First-principles data

Q: What does DD-PBE0 give for oxygen interstitial (O_i) in a-In-Ga-Zn-O with In:Ga:Zn = 3:1:1 (site whose q = 0 relaxed structure is a peroxide, cation distances 2.23 Å (In) and 2.26 Å (In) for one O, 2.08 Å (In) and 2.14 Å (Ga) for the other) (remark: a learned potential made the glass; not checked against measurements, and a related check on crystals missed; a single hole may be bound too weakly; one site in one model; includes a lasting rearrangement of the glass)?
A: The correlation energy U is -1.20 eV.

Task: estimate the PBEsol ΔSCF on r²SCAN+rVV10 geometries result for a Hf atom (bonded to 4 Cl, and to O and N of the surface) of intact adsorbed HfCl4 on aminated monoclinic HfO2(001) slab with 3.8 NH2 and 3.8 OH per nm², both in bridge sites (surface concentration Γ = 0.95 nm⁻²) (remark: its lab check passed, but had no case like this; the surface is metastable, as it has a lower form; less sure for a transition metal in a compound).
Answer: binding energy offset of the hafnium 4f7/2 photoemission peak from the substrate's own peak 0.76 eV

Q: What does RPBE ΔSCF on r²SCAN+rVV10 geometries give for a Hf atom (bonded to 4 Br, and to 3 Co of the surface) of intact adsorbed HfBr4 on bare Co(0001) (coverage 1.19 per nm²) (remark: not checked against measurements; about the mean of a spin-split line; less sure for a transition metal in a compound)?
A: The XPS chemical shift of Hf 4f7/2 vs. Hf bonded to 4 Br in HfBr4(g) (adsorbate-free surface work function added) is -3.21 eV.

Q: What does ωB97M-V/SMD//B3LYP-D4 with 12 explicit outer waters give for the formation of [Zr(C3H6NO3)(OH)3(H2O)2] and H2O from [Zr(OH)4(H2O)2] and C3H7NO3 in aqueous solution (ligand, in any protonation state: L-serinate) (remark: not checked against measurements, and ωB97M-V/SMD's mean absolute error on binding constants is 2.5 log units)?
A: The logarithmic equilibrium constant log K at 25 °C is 2.6 and the standard free energy of reaction (ΔG°_r, 25 °C) is -14.9 kJ/mol.

Task: estimate the r2SCAN result for a Ga atom (bonded to 4 O; to 5 O without the defect; 3.43 Å from the defect) at an O vacancy holding one H (charge -1; as H on metal; the missing O was bonded to 1 Ga and 2 Zn; nearest metals Zn at 1.3 Å, Zn at 2.0 Å, Ga at 2.7 Å, Ga at 3.2 Å and Ga at 3.4 Å) in amorphous Ga-Zn oxide (Ga:Zn = 1:2) (remark: such values missed their lab check; a learned potential made the glass; metals trap two of the electrons, and in HSE06 such forms are almost never as stable as charge +1; the sign means little, as η is near 1).
Answer: ⁷¹Ga C_Q 28.9 MHz and electric-field-gradient (EFG) asymmetry η 0.98

Task: estimate the r2SCAN result for a Zn atom (bonded to 4 O; 3.71 Å from the defect) at an O vacancy (charge 0; the missing O was bonded to 2 In and 1 Ga; nearest metals In at 1.7 Å, Ga at 1.8 Å, In at 2.6 Å, Zn at 3.7 Å and Ga at 3.8 Å) in amorphous phase of In-Ga-Zn-O with 10:1:1 cation stoichiometry (remark: such values missed their lab check; a learned potential made the glass).
Answer: ⁶⁷Zn quadrupole coupling C_Q (eQV_zz/h) -24.8 MHz and electric-field-gradient (EFG) asymmetry η 0.51

Task: estimate the RPBE at r²SCAN's lattice result for Li at the Ga position paired with F at the N position (Li_Ga–F_N) in wurtzite gallium(III) nitride in No. 186 (charge 0, Cs symmetry, local vibrational mode: the 2nd highest of 6, mostly of atoms other than the defect's Li and F) (remark: may lie within the host's longitudinal optical band).
Answer: harmonic wavenumber for a supercell of 72 lattice sites with single-k-point sampling 743 cm^-1

Q: What does ωB97X-D3(BJ) give for the gas-phase abstraction by F from Rh(N,N'-dimethylacetamidinate)(CO)2, giving Rh(CH3NC(CH3)NCH2)(CO)2 + HF (Me-amd: N,N'-dimethylacetamidinate)?
A: The R_C–H (reacting bond in reactant 1) is 1.10 angstrom, the Mayer bond order (MBO) of the reactive C–H bond in the first reactant is 0.96, the q(Rh) (Hirshfeld, reactant 1) is 0.22 e and the first-reactant Hirshfeld net charge on the reacting C is -0.07 e.